DFT results

1. amorphous InGaZnO4 of low density (5.53 g/cm³), In atom (with a share of the trapped electrons; neighbours O at 2.17, 2.20, 2.25, 2.31 and 2.39 Å; nearest metal In at 3.14 Å; 1.89 Å from the defect) at an O vacancy (charge 0; the missing O was bonded to 2 In and 1 Zn; nearest metals In at 1.6 Å, In at 1.9 Å, Zn at 3.4 Å, Zn at 3.4 Å and Zn at 3.5 Å): r²SCAN ΔSCF (remark: not checked against measurements; a learned potential made the glass) core-level In 3d binding-energy shift (relative to its element's mean in the defect-free film) -0.02 eV
2. unsupported (211) nanosheet comprising 5 cationic layers of antipolar Pbca-HfO$_{2}$, orientation referred to a 10.0 Å × 5.2 Å × 5.0 Å cell, in-plane strain ε$_{xx}$ = ε$_{yy}$ = +1.5%, uncovered faces: r²SCAN+rVV10 (remark: not checked against measurements) effective coordination number in cation layer 1 (counted from the surface, mean of both faces) 5.6, effective coordination number in cation layer 2 (counted from the surface, mean of both faces) 6.8, effective coordination number in cation layer 3 (counted from the surface, mean of both faces) 6.8
3. 2H-WS$_{2}$ (P6$_{3}$/mmc), potassium-for-tungsten substitution, growth conditions chosen to minimise the dopant's formation energy, chemical potentials of -2.6 eV (K) and -2.74 eV (W) referenced to the elements: r²SCAN+rVV10 with HSE06 band edges (remark: a lower state may be missing; not checked against measurements) formation energy with Fermi level at valence band top (charge -3) 9.63 eV
4. hexagonal TaB$_{2}$ (P6/mmm), neutral tantalum vacancy: r²SCAN (remark: not checked against measurements; the ideal crystal is unstable in this method) formation energy (against bulk Ta) 0.17 eV